DFT results

compound & space group & theory & result \\
\hline
YSb$_2$ & Cmce & r²SCAN+rVV10 & C11 149 GPa; C12 28.6 GPa; C13 36.3 GPa; C22 162 GPa; C23 35.5 GPa; C33 93.1 GPa \\
Pb$_2$C$_2$O$_4$Cl$_2$ & C2/m & r2SCAN & C46 0.3 GPa \\